| Compound | Space group | Case | Functional | Mean outward shift of the defect site's first shell of neighbours [Å] | Largest shift of a host atom [Å] |
|---|---|---|---|---|---|
| TiPtAl | P63/mmc | neutral Vac_Pt, 36-atom cell | r2SCAN | -0.014 | 0.308 |